Computed values

1. ordered InSe0.75S0.25 (Imm2, no. 44), neutral interstitial In, vs. pure elements, 32 atoms/cell: r2SCAN+D3(BJ) (remark: doubtful: the cells may differ in a second way, such as a distortion that only some of them made, so their differences needn't come from the stated change) formation energy E_f 1.77 eV
2. Mg3Cd2HgTe6 (P3m1), neutral Cd-on-Mg antisite (site 3 of 3), 48-atom cell, from the pure elements: AM05 (remark: doubtful: it includes the strain energy of another functional's geometry) formation energy E_f 0.80 eV
3. LaMnFeSi2 (I-4m2, no. 119), neutral Si on the Mn site, vs. pure elements, 25 atoms/cell: HSE (remark: doubtful: it includes the strain energy of another functional's geometry) formation energy E_f 0.06 eV
4. Ni5Cu3In4 (P2/m, no. 10), neutral vacant Cu site (next to 4 In and 8 Ni), vs. pure elements, 24 atoms/cell: HSE (remark: doubtful: it includes the strain energy of another functional's geometry) formation energy E_f 1.24 eV